Simulation summary

The (100) surface of MnGaGe (P4/nmm, tetragonal) (9.9 Å film) was studied in PBEsol, where its E_vac − E_F equals 4.48 eV.
Within AM05, the (010) surface of ordered Na0.5Li0.5Ga4 (C2/m, monoclinic) (8.4 Å film) is found to have an E_vac − E_F of 3.63 eV.